{"formula": "monoclinic hafnium oxide", "case": "missing O atom next to W on the Hf site, charge -2, spin 1, on the O site with 3 Hf at a mean 2.08 Å, about C1 symmetry, nucleus: Hf with 7 O at 2.04 to 2.25 Å, 3.83 Å from the atom with the most spin", "xc": "PBEsol on HSE06 geometries", "remark": "hardly checked against measurements for such a metal; the ground state is unsure; the isotropic part lacks core polarization", "isotropic ¹⁷⁷Hf hyperfine coupling a [MHz]": 7.63, "axial ¹⁷⁷Hf hyperfine coupling b (A∥ = a + 2b) [MHz]": -0.31}